PBEsol+DMFT run on full-Heusler MnCo2Sn, Nb_Sn center, 1/8 substitution finished: highest long-lived on-site d-electron moment in the paramagnetic (PM) phase = 3.642 μB, largest instantaneous d-electron local moment = 3.771 μB
PBEsol+DMFT run on tetragonal MnAg3S4 (100) surface in I-42m, film thickness 14.0 Å finished: highest long-lived on-site d-electron moment in the paramagnetic (PM) phase = 2.842 μB, largest instantaneous d-electron local moment = 3.193 μB
PBEsol+DMFT run on GeTiSe3 in R-3 finished: highest long-lived on-site d-electron moment in the paramagnetic (PM) phase = 0.431 μB, largest instantaneous d-electron local moment = 1.550 μB, mass enhancement factor = 1.465
PBEsol+DMFT run on L12 TiCo3 (311) surface in Pm-3m, film thickness 4.3 Å finished: highest long-lived on-site d-electron moment in the paramagnetic (PM) phase = 0.947 μB, largest instantaneous d-electron local moment = 1.643 μB, mass enhancement factor = 2.096
PBEsol+DMFT run on tetragonal Rb2VCl4Br2 in I4/mmm, Cs_Rb center, 1/8 substitution finished: highest long-lived on-site d-electron moment in the paramagnetic (PM) phase = 1.082 μB, largest instantaneous d-electron local moment = 1.690 μB
PBEsol+DMFT run on cubic K3CrH6 (110) surface in Fm-3m, film thickness 5.9 Å finished: highest long-lived on-site d-electron moment in the paramagnetic (PM) phase = 3.318 μB, largest instantaneous d-electron local moment = 3.495 μB
PBEsol+DMFT run on orthorhombic NbNiAs (001) surface in Pnma, film thickness 3.6 Å finished: highest long-lived on-site d-electron moment in the paramagnetic (PM) phase = 0.161 μB, largest instantaneous d-electron local moment = 1.742 μB, mass enhancement factor = 1.275
PBEsol+DMFT run on tetragonal Zr3Fe (110) surface in P4/mmm, film thickness 9.0 Å finished: highest long-lived on-site d-electron moment in the paramagnetic (PM) phase = 0.401 μB, largest instantaneous d-electron local moment = 1.807 μB, mass enhancement factor = 1.176